First-principles data

[binary-encounter-Bethe (BEB) theory on Hartree-Fock orbitals with an ωB97M-V threshold] gaseous SnMe3(O2CH), name: (formato)trimethyltin (remark: not checked against measurements): total electron ionization cross section at 12 eV = 0.389 Å², total electron ionization cross section at 15 eV = 1.54 Å², total electron ionization cross section at 20 eV = 5.13 Å², total electron ionization cross section at 30 eV = 10.6 Å², total electron ionization cross section at 50 eV = 15.4 Å², total electron ionization cross section at 70 eV = 16.5 Å²
[ωB97X-D3(BJ)] gaseous Sn(allyl)2, name: bis(allyl)tin: ZPE = 3.825 eV
[r2SCAN+rVV10 with PBEsol's Born charges and ε∞] 4-formula-unit SrTiO3 perovskite supercell with 1 Ba substituted for Sr, (111) film at 0% biaxial strain, space group Pm, pseudocubic axes a ≤ b ≤ c, single domain at 0 K and fixed strain (remark: this method missed its lab check; for one orientation of the dopants; seems to include a switch that may be irreversible; the cell is polar, so this may be a frozen ferroelectric's response; omits the quantum motion that keeps real SrTiO3 non-polar): secant permittivity along the film normal between ±1 MV/cm = 348, P_ind normal to the film (E = 1 MV/cm, stiffer sense) = 20.52 μC/cm2, ESD (1 MV/cm, field normal to film, stiffer sense) = 4.30 J/cm³
[PBEsol on HSE06 geometries] GaN/SiO2 heterostructure formed on the polar surfaces of GaN, Ga dangling bond (backed by three N) (charge 0; spin moment 1 μB; 0.6 Å into the GaN from the interface at the Ga face (0001) of GaN; nearest its centre are Ga at 0.0 Å, N at 2.0 Å and N at 2.0 Å) in a stack (remark: atoms' shifts narrowly missed their lab check; one small model of the interface): defect-induced initial-state Ga 2p binding-energy shift averaged over 2 atoms 3.3 Å from the defect center = 0.00 eV, defect-induced N 1s BE shift in the initial-state approximation (one atom, 3.3 Å from the defect center) = 0.02 eV, defect-induced O 1s BE shift in the initial-state approximation (one atom, 3.6 Å from the defect center) = 0.11 eV
[r2SCAN+rVV10] OH-covered am-InGaZnO4 in a rearranged geometry, with 5.2 × 10¹⁴ OH/cm² replaced by Cl, 1.16 nm^2 surface supercell (remark: a rebuilt layer, which a real surface needn't reach; from a provisional projection; one patch of a glass that a learned potential made): initial-state average ICOHP of the back bonds to O left unbroken, for surface Ga that gains 1 added Cl neighbours = -6.02 eV, average Ga-O back-bond ICOHP after surface modification (unbroken bonds, surface Ga with 1 added Cl) = -5.93 eV
[DD-PBE0] single hydrogen atom at an oxygen vacancy site in amorphous In-Ga-Zn oxide, cation ratio In:Ga:Zn = 2:1:3, average over sites, Fermi energy at the conduction band bottom, with respect to ½O2 and ½H2 (remark: a learned potential made the glass; not checked against measurements; some of its traps are shallow in r2SCAN, and may ionise in a larger cell): formation energy in charge state -1 = 4.17 eV
[LAK on r2SCAN geometries] substitutional Si_(1−x)B_x (Fd-3m, x = 3.12%, [B] = 1.5×10²¹ cm⁻³), periodically repeated neutral dopants, lattice constants fixed at the undoped r2SCAN values, no SOC (remark: not checked against measurements): distance of the Fermi level below the top of the valence band when as many holes are added to the undoped host's rigid bands = 0.392 eV, density of states at E_F with the host bands unperturbed and E_F shifted to give the same hole concentration = 6.4e+21 per eV per cm³
[one-shot HSE06 on r2SCAN+rVV10 orbitals and geometries] Pbcn ZrO2 (101) slab in vacuum (8 cation layers), H2O adsorbed on both surfaces at 3 per 41 Å² each, indexed to lattice parameters 5.0, 5.6 and 5.2 Å (remark: not checked against measurements; the Pbcn crystal isn't quite a minimum; sensitive to the arrangement of H; the k-mesh can miss a band edge): χ (bulk CBM, two-surface average) = 1.09 eV